Simulation summary

With DFT (r2SCAN), we obtain for AgGa4 (Ccce) a calculated band gap of 0.00 eV.

With DFT-PBEsol, we obtain for In₅P₂Sb₃ (R3m) (biaxial ε_∥ = -1.5%, (11-20) plane) a calculated band gap of 0.00 eV.

Calculations on CdZn4Te5 (I-4m2) with hybrid DFT (HSE06) yield a calculated band gap of 1.80 eV.

With DFT-PBEsol, we obtain for rock-salt InAs (Fm-3m) (-1.6% uniaxial strain along [110]) a calculated band gap of 0.00 eV. In experiments on unstrained InAs (phase not stated), the band gap is 0.36 eV (typical value).

With DFT-PBEsol, we obtain for Zr₂SnSiO₈ (I-4m2) (biaxial ε_∥ = +2%, (001) plane) a calculated band gap of 3.23 eV.

Calculations on MnSeO4 (Cmcm) (spins ferromagnetic) with r2SCAN0 yield a calculated band gap of 3.44 eV.

With HSE06@PBE, we obtain for LaYO₃ (P3m1) (ε_[11-20] = +1%, uniaxial) a calculated band gap of 5.93 eV.

With DFT-PBEsol, we obtain for Co₄GeSi₃ (R3) (biaxial ε_∥ = -3.6%, (10-10) plane) a calculated band gap of 0.00 eV.